Formula	Symmetry	System	Functional	Remark	Result
reaction Ru(acac)2(CO)2* → Ru(acac)2(CO)* + CO* on Ru/Si-terminated CsCl-type RuSi(110)	-	acac: acetylacetonate	harmonic transition-state theory on rev-vdW-DF2	this method missed its lab check on barriers	log10 kf(200 °C) in s⁻¹ 9.2; log10 kf(300 °C) in s⁻¹ 9.8; log10 kf(400 °C) in s⁻¹ 10.2; 300 °C reverse rate constant per site at unit coverages, log10(k/s⁻¹) -3.3; log10 of the reactive sticking coefficient at 300 °C -2.6
an adlayer of Me-amd on Al/Co-terminated CoAl(110)	-	0.91 nm² cell, Me-amd: N,N'-dimethylacetamidinate	rev-vdW-DF2	-	φ (coverage 1.1 nm⁻²) 3.75 eV; average QTAIM (Bader) charge per adsorbate at 1.1 nm⁻² -0.49 e; φ (coverage 2.2 nm⁻²) 3.12 eV; average QTAIM (Bader) charge per adsorbate at 2.2 nm⁻² -0.54 e; φ (coverage 3.3 nm⁻²) 2.68 eV; average QTAIM (Bader) charge per adsorbate at 3.3 nm⁻² -0.66 e
V2C	Pbcn	-	rev-vdW-DF2	-	d_min(C-C) 2.893 angstrom; shortest carbon-vanadium distance 2.004 angstrom; d_min(V-V) 2.693 angstrom
a single Rh adatom at a B step (with a triangular microfacet), with Mg in every second site of its edge, of Rh(111)	-	-	transition-state theory on PBEsol	the same calculation in r2SCAN+rVV10 missed its lab check on barriers; the adatom is metastable, as it's lower once it enters or rearranges the surface; the added element's arrangement is assumed	hop-over (roll-over) step-descent rate per path at 25 °C 1.6e-11 s⁻¹; hop-over (roll-over) step-descent rate per path at 100 °C 7.6e-07 s⁻¹; hop-over (roll-over) step-descent rate per path at 250 °C 0.16 s⁻¹; hop-over (roll-over) step-descent rate per path at 400 °C 140 s⁻¹
AsGaIn≡As• centre near the interface of Al2O3 on As-terminated In0.5Ga0.5As(001)	-	1.3 Å into the In0.5Ga0.5As from interface 1, the upper As-terminated (001) face of In0.5Ga0.5As against Al2O3, total charge 0, reaction: As-H + H′2 → As-H′ + HH′	DFT (r2SCAN)	one path at one site in one model; not checked against measurements	Ea (forward) 2.14 eV; Ea,rev 1.68 eV; ΔE_rxn 0.46 eV
AlAs	-	Al vacancy, -3 charge state, 1 × 10²⁰ defects per cm³, excluding phonon scattering by free carriers	HSE06 (partly with r2SCAN force constants) + T-matrix and Boltzmann transport	the same calculation in r2SCAN missed its lab check on dopants that give free carriers; the defect's scattering is probably a little low; the change in the bonds probably reaches beyond the atoms calculated; a lower structure may have been missed; this charge state may not be the stable one	200 K lattice thermal conductivity 38.2 W/m·K; 400 K lattice thermal conductivity 23.5 W/m·K; 600 K lattice thermal conductivity 17.7 W/m·K
a-In-Zn-O (cation ratio In:Zn = 1:3)	-	O atom (bonded to 4 Zn; 3.13 Å from the defect) at interstitial H (charge -1; as a hydroxyl; nearest metals Zn at 2.2 Å, Zn at 2.4 Å, Zn at 2.4 Å, In at 2.6 Å and Zn at 2.7 Å)	DFT (r2SCAN)	such values missed their lab check; a learned potential made the glass; it may ionize in a larger cell; metals trap two of the electrons, and in HSE06 such forms are almost never as stable as charge +1; includes a lasting rearrangement of the glass	C_Q(¹⁷O) -2.49 MHz; quadrupole asymmetry parameter η 0.24
PH3 bound to hydroxylated bixbyite-phase Y2O3(111), areal density of bridging OH 3.1/nm²	-	not dissociated, surface concentration 0.52E14 cm-2	r2SCAN+rVV10	-	shortest P_ads–Y_surf bond distance 3.17 angstrom; largest P-H bond length change, adsorbed minus free molecule -0.006 angstrom
Sb substituting for one Nb atom at a depth of 0.7 Å in Si-terminated NbSi2(10-12)	-	Sb shifts off the site during geometry optimization	rev-vdW-DF2	this method missed its lab check on pure metals	substitution energy of Sb for Nb (Sb referenced to gas-phase SbH3 minus 3/2 H2, Nb to solid Nb) -0.06 eV
c-BP	-	C_P, charge state -1	DFT (r2SCAN)	-	off-centre shift of carbon relative to the lattice site 0.00 angstrom
am-InGaZnO4	-	O atom (bonded to 1 In, 1 Ga and 1 Zn; 3.90 Å from the defect) at interstitial H (charge +1; as a hydroxyl; nearest metals Zn at 2.5 Å, Ga at 2.5 Å, In at 2.6 Å, Zn at 2.6 Å and In at 2.9 Å)	LAK on r2SCAN geometries	such values missed their lab check; a learned potential made the glass; includes a lasting rearrangement of the glass; the sign means little, as η is near 1	C_Q(¹⁷O) 3.34 MHz
gas-phase dissociation Zn(OH)(iPr-amd) → Zn(iPr-amd) + OH	-	iPr-amd: N,N'-diisopropylacetamidinato	B2GP-PLYP-D3(BJ)//ωB97X-D3(BJ)	not checked against measurements	ΔE_diss(0 K) 4.28 eV